DFT results

Crystal & Case & Method & Remark & Result \\
\hline
β-Si₃N₄(0001) surface terminated with 6.0 NH₂ and 6.0 NH per nm² & band of the Si-N stretch of NH2 bonded to Si (3 modes per cell) at the reacting site before the step N-H* + SiPh(OMe)3 → N-SiPh(OMe)2* + MeOH, simulation cell of 1.5 nm² & GGA-PBEsol & not checked against measurements; rough, from few k-points & per-cell infrared absorption intensity summed over x and y in the surface plane 320 km/mol \\
alpha-cristobalite SiO₂ (101) surface carrying 4.9 × 10¹⁴ single silanols/cm² & band of the O-H stretch of weakly hydrogen-bonded OH bonded to Si and Zr (one mode per cell) at the reacting site after the step Zr-O-H* + HfCl4 → Zr-O-HfCl3* + HCl (earlier: ZrCl4 binds at O-H and loses Cl as HCl, then H2O replaces the grafted group's Cl with OH, releasing HCl (three times)), simulation cell of 1.6 nm² & GGA-PBEsol & not checked against measurements; the product may have lower forms; rough, from few k-points & per-cell infrared absorption intensity summed over x and y in the surface plane 370 km/mol \\
Si(001)-(2×1):H surface (termination intact outside the sites involved) & band of the antisymmetric Si-H stretch of SiH3 bonded to C (mixed with the antisymmetric Si-H stretch of SiH3 bonded to Si; one mode per cell) at the reacting site after the step Si2H6(g) → SiH3* + SiH3* (at the two atoms of one dimer (bare Si and bare C)), simulation cell of 2.4 nm² & r²SCAN+rVV10 & not checked against measurements; the product may have lower forms & absolute IR intensity A per cell (E-field perpendicular to the surface) 0.1 km/mol \\
amorphous InGaZnO4 with 6.9 OH per nm² & band of the bend of OH bonded to Ga and In (the higher in wavenumber of 2 such; one mode per cell) at the reacting site before the step O-AlCl2* + H2O → O-AlCl(OH)* + HCl (earlier: AlCl3 monomer binds at O-H and loses Cl as HCl), 1.2 nm² cell & r²SCAN+rVV10 & not checked against measurements; one small patch, and a learned potential made the glass & absolute IR intensity A per cell (E-field perpendicular to the surface) 5.6 km/mol \\
hydroxylated monoclinic ZrO₂(1̄11) slab carrying 4.5 bridging OH groups per square nanometer & band of the O-H stretch of OH bonded to Hf and two Zr (one mode per cell) at the reacting site before the step O-H* + O-HfCl3* → (O)2HfCl2* + HCl (earlier: HfCl4 binds at O-H and loses Cl as HCl), simulation cell of 1.3 nm² & r²SCAN+rVV10 & not checked against measurements & absolute IR intensity A per cell (E-field perpendicular to the surface) 9.7 km/mol \\
Mo(110) (clean) & band of the scissor of CH2 bonded to C and two Mo (one mode per cell) at the reacting site after the step Et* → CH2=CH2* + H* (earlier: Et is adsorbed alone), simulation cell of 1.1 nm² & r²SCAN+rVV10 & not checked against measurements; the product may have lower forms & absolute IR intensity A per cell (E-field perpendicular to the surface) 2.1 km/mol \\
(0001)-oriented α-Al₂O₃ with a hydroxylated surface (15.3 bridging OH sites/nm²) & band of the antisymmetric Al-O stretch of OH bonded to two Al (mixed with the bend of OH bonded to two Al; one mode per cell) at the reacting site before the step O-H* + (O)2HfCl2* → (O)3HfCl* + HCl (earlier: HfCl4 binds at O-H and loses Cl as HCl, then the grafted group loses Cl as HCl to another O-H), simulation cell of 1.4 nm² & rev-vdW-DF2 & not checked against measurements; less sure, as it couples to atoms that were held & absolute IR intensity A per cell (E-field perpendicular to the surface) 2.2 km/mol \\
Si₀.₅Ge₀.₅(100), with OH on each dimer's Si and H on its Ge, on alternate sides of the row & band of the Ge-H stretch of GeH bonded to three Si (one mode per cell), simulation cell of 1.2 nm² & r²SCAN+rVV10 & not checked against measurements; one random arrangement of the alloy & absolute IR intensity A per cell (E-field perpendicular to the surface) 17 km/mol \\
p(2×2)-O on Ru(0001) at a quarter monolayer in hcp hollows & band of the skeletal bend at N bonded to two C, Ru and Ti (the lower in wavenumber of 2 such; one mode per cell) at the reacting site after the step Ti(NMe2)4 → Ti(NMe2)3* + NMe2*, simulation cell of 1.0 nm² & rev-vdW-DF2 & not checked against measurements; the product may have lower forms & absolute IR intensity A per cell (E-field perpendicular to the surface) 1.9 km/mol \\
2×1-reconstructed (100) face of germanium with one hydrogen atom chemisorbed on every dimer atom & band of the bend of GeH bonded to three Ge (2 modes per cell) at the reacting site before the step Ge-H* + Hf(NEtMe)4 → Ge-NEtMe* + HfH(NEtMe)3, simulation cell of 1.3 nm² & r²SCAN+rVV10 & not checked against measurements & absolute IR intensity A per cell (E-field perpendicular to the surface) 0.3 km/mol \\
diamond(111), with one H on each top C atom & band of the bend of CH bonded to three C (mixed with the motion of the slab's own bonds; 8 modes per cell) at the reacting site after the step C-H* + Hf(NMe2)4 → C-Hf(NMe2)3* + HNMe2, 0.9 nm² cell & GGA-PBEsol & not checked against measurements; the product may have lower forms & absolute IR intensity A per cell (E-field perpendicular to the surface) 0.6 km/mol \\
hydroxylated monoclinic HfO₂(1̄11) with terminal and bridging OH densities of 2.3 and 2.3 nm⁻² respectively & band of the bend of CH bonded to two C and Ru (mixed with the C-C stretch of CH bonded to two C and Ru; the 4th highest in wavenumber of 6 such; 2 modes per cell) at the reacting site after the step O-H* + RuCp2 → O-Ru(C5H5)* + CpH, simulation cell of 1.3 nm² & r²SCAN+rVV10 & not checked against measurements; the product may have lower forms & absolute IR intensity A per cell (E-field perpendicular to the surface) 0.9 km/mol \\
Rh(111) (clean) & band of the symmetric Rh-C stretch of CH2 bonded to C and two Rh (mixed with the skeletal bend at CH2 bonded to C and two Rh; skeletal bend at Rh bonded to C and 9 Rh; one mode per cell) at the reacting site before the step Et* + H* → C2H6 (earlier: C2H6 dissociates at a bond to H), simulation cell of 1.0 nm² & GGA-PBEsol & not checked against measurements & absolute IR intensity A per cell (E-field perpendicular to the surface) 0.0 km/mol \\
Ir(111) (clean) & band of the symmetric Si-C stretch of CH3 bonded to Si (one mode per cell) at the reacting site before the step SiMe3* → SiMe2* + Me* (earlier: SiMe3(NMe2) dissociates at its bond to NMe2), simulation cell of 1.0 nm² & GGA-PBEsol & not checked against measurements & absolute IR intensity A per cell (E-field perpendicular to the surface) 6.5 km/mol \\
(NH₂ + H)/GaN(101̄0) at full coverage (one NH₂ atop each surface Ga, one H atop each surface N) & band of the rock of NH2 bonded to Ga (4 modes per cell) at the reacting site before the step N-H* + HfCl4 → N-HfCl3* + HCl, simulation cell of 1.0 nm² & rev-vdW-DF2 & not checked against measurements & absolute IR intensity A per cell (E-field perpendicular to the surface) 1.0 km/mol \\